DFT results

* aminated monoclinic HfO₂(001) surface with 3.8 NH₂ and 3.8 OH groups per nm² (all in bridging sites), reaction N-H* + MoO2Cl2 → N-MoO2Cl* + HCl at a full inhibitor layer of aniline (bound by aniline + NH2* → C6H6N* + NH3; 3.8 per nm²), less one molecule per cell,, 1.06 nm² cell, gas at 10 Pa: transition-state theory on rev-vdW-DF2//r2SCAN+rVV10 (remark: not checked against measurements; an unconfirmed saddle; the slab has a lower form; with estimated vibrations) Arrhenius Ea of the reaction from the adsorbed state at 400 °C 0.91 eV, log10 k_fwd (k_fwd in s⁻¹, adsorbed reactant) at 400 °C 6.4, log10 of the backward rate constant (s⁻¹) at 400 °C 9.1, log10 of the reaction probability per impingement at T = 400 °C -3.8
* TiN (100), bare, reaction [C6H13S]* + Mo(CO)6 → [C6H13S]Mo(CO)5* + CO at a full inhibitor layer of hexanethiol (bound by HexSH → C6H13S* + ½ H2; 5.6 per nm²), less one molecule per cell,, 1.78 nm² cell: rev-vdW-DF2//r2SCAN+rVV10 (remark: not checked against measurements; a higher saddle may lie on the way; from a constrained structure, not a true saddle) transition-state level, with the zero of energy at the separated reactants 2.79 eV, activation energy from the adsorbed state 3.22 eV
* (101) surface of α-cristobalite SiO₂ with an areal chlorine density of 4.9 nm⁻², reaction MoOCl4 → MoOCl4(Cl)* (in which the surface's Si-Cl bond parts, with what it took from the surface in brackets), 1.63 nm² cell: ωB97M-V//r2SCAN+rVV10 (remark: r2SCAN+rVV10 missed its lab check on barriers) activation energy from the adsorbed state 1.69 eV, transition-state level, with the zero of energy at the separated reactants 1.15 eV
* bare W(110), reaction Hf(NMe2)4 → Hf(NMe2)3* + NMe2* (Hf(NMe2)4 = tetrakis(dimethylamido)hafnium) at a full inhibitor layer of acetone (bound by acetone → C3H5O* + ½ H2; 4.7 per nm²), less one molecule per cell,, 1.48 nm² cell: rev-vdW-DF2//r2SCAN+rVV10 (remark: not checked against measurements; from a constrained structure, not a true saddle) transition-state level, with the zero of energy at the separated reactants 0.34 eV, activation energy from the adsorbed state 1.12 eV, ΔETS, inhibited minus uninhibited surface, each at its best site 3.34 eV